compound & symmetry & method & remark & net magnetic moment μ [Bohr magnetons per atom] \\
\hline
B5H9 & I4mm & r2SCAN+rVV10 & - & 0.00 \\
Na3CoO4 & P-1 & r2SCAN meta-GGA & - & 0.00 \\
AlB2-type niobium diboride & P6/mmm & DFT (PBE) & - & 0.00 \\
CsNaPtAs2 & Cmcm & r2SCAN+rVV10 & - & 0.00 \\
Ta2Cr3Si & P63/mmc & r2SCAN meta-GGA & - & 0.00 \\
Cs2Ti(TeO3)3 & P6_3/m & r2SCANh & - & 0.00 \\
bismuth tetroxide & Fm-3m & r2SCAN meta-GGA & - & 0.00 \\
NbTeBr3 & P-1 & r2SCAN+rVV10 & - & 0.00 \\
NbGa5 & P4/mmm & DFT (PBE) & - & 0.00 \\
LuPaIr2 & Amm2 & DFT (PBE) & - & 0.00 \\
PaAl2 & Fd-3m & r2SCAN meta-GGA & - & 0.00 \\
RbSbF6 & R-3 & DFT (PBE) & - & 0.00 \\
Rb2WCl6 & I4/mmm & HSEsol & - & 0.00 \\
V5Se4 & I4/m & r2SCAN meta-GGA & - & 0.00 \\
Rh2CuGa & Fm-3m & r2SCAN meta-GGA & - & 0.00 \\
Be2VN3 & P-3m1 & r2SCAN+rVV10 & - & 0.00 \\
MoReOs & Amm2 & r2SCAN meta-GGA & - & 0.00 \\
rock-salt calcia & - & r2SCAN meta-GGA & - & 0.00 \\
Tl2Ti2F9 & P1 & r2SCAN+U & - & 0.08 \\
stannite Cu2MnGeTe4 & - & r2SCAN meta-GGA & - & 0.00 \\
Na2CuAuO4 & P2/c & r2SCAN+rVV10 & - & 0.00 \\
Fe2CoP & I-4 & DFT (PBE) & - & 1.22 \\
ZnNi2Co2O5 & Immm & r2SCAN+U & - & 0.00 \\
LiMgPdCu & P4/nmm & DFT (PBEsol) & - & 0.00 \\
KNi2Te3 & P-3m1 & DFT (PBE) & - & 0.00 \\
Cs4CoO2Te & Cmmm & r2SCAN meta-GGA & - & 0.00 \\
CaCoGe2 & P21/m & r2SCAN meta-GGA & - & 0.00 \\
cubic perovskite sodium tantalum oxide & - & DFT (PBE) & - & 0.00 \\
zinc dioxide & Pa-3 & r2SCAN meta-GGA & - & 0.00 \\
tribasic sodium phosphate & Pmn2_1 & DFT (PBE) & - & 0.00 \\
Cs2RbCrO4 & P21 & r2SCAN+U & the magnetic order is undecided & 0.12 \\
BaZnSn2S6 & P1 & r2SCAN+rVV10 & - & 0.00 \\